| crystal | symmetry | experiment | method | result |
|---|---|---|---|---|
| AgTaTeO6 | P-31c | - | r2SCAN meta-GGA | electric field gradient V_zz at Te 1.31 ×10²¹ V/m²; Te quadrupolar asymmetry parameter η_Q 0.00; electric field gradient V_zz at O 9.15 ×10²¹ V/m²; O quadrupolar asymmetry parameter η_Q 0.37; size of the O NMR quadrupolar coupling C_Q 5.66 MHz; maximum oxygen nuclear quadrupole resonance (NQR) frequency 1.66 MHz |
| Ca2Au3Sn | Pmm2 | - | r2SCAN meta-GGA | elastic tensor component C44 13.9 GPa; elastic tensor component C55 24.9 GPa; elastic tensor component C66 23.0 GPa |
| Cu2Mg2(PO4)2(OH)2·5H2O | C2/c | density = 2.782 g/cm³ (nissonite, X-ray density) | r²SCAN+U+rVV10 | hull distance 0.0 meV per atom; mass density 2.85 g/cm^3 |
| YBiRuO6 | P-31c | - | r2SCAN meta-GGA | Curie point 188 K; mean-field transition temperature T_MF 221 K; Curie–Weiss θ 221 K; energy span of the magnon dispersion 76 meV |
| BiNiUO6 | P-3 | - | HSE06 hybrid DFT | highest Ni on-site moment magnitude within atom-centered spheres 1.68 μ_B |
| FrCrV2O7 | P2/c | - | r²SCAN+U | effective density of states for holes at room temperature 1.4e+21 cm^-3; VB1–VB2 splitting in the spin channel of the VBM 0.00 eV; depth of the opposite-spin valence-band top below the VBM 1.07 eV |
| Ca2PtRuO6 | C2/m | - | r2SCAN meta-GGA | d(log moment)/d(log volume) 0.60; bulk modulus −V(∂P/∂V) 184 GPa |
| Sc6Si2PSe3 | C2/m | - | r2SCAN meta-GGA | electric field gradient V_zz at Si -0.37 ×10²¹ V/m²; Si quadrupolar asymmetry parameter η_Q 0.44; electric field gradient V_zz at P -0.24 ×10²¹ V/m²; P quadrupolar asymmetry parameter η_Q 0.37 |
| CaYIn4O8 | R3m | - | r2SCAN meta-GGA | nearest-neighbour In–O distance 2.18 Å; nearest-neighbour Ca–O distance 2.23 Å; nearest-neighbour Y–O distance 2.24 Å |
| PtGeTe | P213 | - | r2SCAN meta-GGA | shear modulus 74.2 GPa; E 185 GPa; lateral contraction ratio ν 0.25; mass density 10.5 g/cm^3; bulk modulus −V(∂P/∂V) 121 GPa; universal anisotropy index A^U 0.22 |
| CsH2PO4 | P21/c | - | r2SCAN meta-GGA | average Bader volume of Cs 36.4 Å^3; average Bader volume of H 1.2 Å^3; average Bader volume of P 2.9 Å^3; average Bader volume of O 18.5 Å^3 |
| RaCa2As2 | P-3m1 | - | r²SCAN+rVV10 | effective mass of electrons 0.60 m0 |
| LiBa3Ir2O9 | P63/mmc | - | r2SCAN meta-GGA | formation energy -2.0 eV per atom |
| Na2OsO5 | Cc | - | r2SCAN meta-GGA | nearest-neighbour Os–O distance 1.75 Å; nearest-neighbour Na–O distance 2.27 Å |
| HfTi2NiPd3As4 | Pm | - | r2SCAN meta-GGA | PDOS(E_F) of hafnium 5d orbitals per eV per atom of Hf 0.15; PDOS(E_F) of titanium 3d orbitals per eV per atom of Ti 0.39; PDOS(E_F) of nickel 3d orbitals per eV per atom of Ni 0.17; PDOS(E_F) of palladium 4d orbitals per eV per atom of Pd 0.062; PDOS(E_F) of arsenic 4s orbitals per eV per atom of As 0.004; PDOS(E_F) of arsenic 4p orbitals per eV per atom of As 0.067 |
| Zr12InSn3 | P4/mmm | - | r2SCAN meta-GGA | average Bader volume of Zr 19.7 Å^3; average Bader volume of In 28.7 Å^3; average Bader volume of Sn 30.4 Å^3 |
| Cs2Mg3H8 | C2/m | - | r²SCAN shifted to the HSE06 gap | direct absorption edge (α = 1 μm⁻¹) 4.53 eV; computed E_onset − E_g 0.78 eV; direct absorption edge (α = 10 μm⁻¹) 4.85 eV; 589 nm absorption coefficient due to k-conserving transitions 0.00 per μm; ideal solar cell efficiency for a 0.5 μm thick absorber with direct absorption only 0.0 % |
| VNiRhPt | I-4m2 | - | r2SCAN meta-GGA | modulus of the V atomic spin moment with SO coupling 0.47 μ_B; modulus of the Ni atomic spin moment with SO coupling 0.43 μ_B |
| Cs2Ni3InF12 | R-3m | - | r²SCAN+U | atomic volume 16 A^3/atom |
| Ag5Ga7 | C2/m | - | r2SCAN meta-GGA | reflectance (λ = 450 nm) 77 %; reflectance (λ = 550 nm) 76 %; reflectance (λ = 633 nm) 77 %; reflectance (λ = 650 nm) 78 % |
| Ta3WMo8 | Immm | - | r2SCAN meta-GGA | reflectance (λ = 450 nm) 58 %; reflectance (λ = 550 nm) 55 %; reflectance (λ = 633 nm) 58 %; reflectance (λ = 650 nm) 58 % |
| KH2At | P21/m | - | r²SCAN shifted to the HSE06 gap with spin–orbit coupling | refractive index n (λ → ∞) 1.72; ε_inf 2.95; index of refraction at 589 nm 1.78; zero-frequency electronic birefringence Δn(0) 0.052; optical birefringence at 589 nm 0.058; reciprocal dispersive power 16 |
| BaSr2Pt | Cmcm | - | r²SCAN+rVV10 | average Bader volume of Ba 40.7 Å^3; average Bader volume of Sr 34.3 Å^3; average Bader volume of Pt 48.6 Å^3 |
| BiAl2S4 | P4/nnc | - | r2SCAN meta-GGA | shear modulus 21.1 GPa; E 49.5 GPa; lateral contraction ratio ν 0.17; mass density 3.75 g/cm^3; bulk modulus −V(∂P/∂V) 23.6 GPa; universal anisotropy index A^U 1.1 |